When In$_6$GaSn$_2$ in #12 is calculated with r2SCAN meta-GGA, the reflectance (450 nm) is 87 %, the reflectance (550 nm) is 87 %, the reflectance (633 nm) is 87 % and the reflectance (650 nm) is 87 %.